formula, space group, method, atomic volume [Å³/atom]
tetragonal Fe1 Ta5, P4/mmm, EAM (force field), 16.6
monoclinic Cd5 Hg1 S5 Se1, Pm, r²SCAN, 26.1
orthorhombic Cu5 Zn6, Immm, PET-OMAD-S (machine-learned potential), 12.8
trigonal Pb2 S2 Sn1 Te1, P-3m1, GGA-PBEsol, 27.3